Calculated properties

## B6NP4As in P3m1
GFN1-xTB (tight binding) results
mean atomic volume: 11.2 Å3/atom

## tetragonal intermetallic Zr3Co2Cu in P4/mmm, No. 123, (001)-plane biaxial strain: +1%
GGA-PBEsol results
mean atomic volume: 16.0 Å3/atom

## Zr4V5 in I4/mmm
GGA-PBEsol results
mean atomic volume: 16.9 Å3/atom

## monoclinic indium aluminum antimonide In3AlSb4 in C2/m, No. 12, ordering with C2/m symmetry, 46% of pairs unlike
PET-MAD-S 1.6 (machine-learned potential) results
mean atomic volume: 26.9 Å3/atom

## rhombohedral Mn6MgSe5Te2 in R3m, No. 160
r²SCAN results
mean atomic volume: 27.8 Å3/atom

## monoclinic tin aluminum gallium nitride Sn6AlGa2N3 in C2/m, No. 12
HSE results
mean atomic volume: 18.9 Å3/atom

## cubic Pu4SeS3 in Pm-3m, No. 221, (001)-plane biaxial strain: +0.8%
GGA-PBEsol results
mean atomic volume: 22.0 Å3/atom

## monoclinic tin platinum selenide SnPt2Se6 in C2/m, No. 12, +1% uniaxial strain parallel to [010]
PET-MAD-S 1.6+D3(BJ) (machine-learned potential) results
mean atomic volume: 23.5 Å3/atom